TaSnSe4 (P2/m, #10), sheet, 2 layers by r2SCAN+rVV10 => density of states within about 0.2 eV of the Fermi level 0.383 states/eV per atom
titanium aluminide (TiAl) (P-6m2, #187), (11-20) surface, 10.1 Å film by PBE => surface energy 1.47 J/m²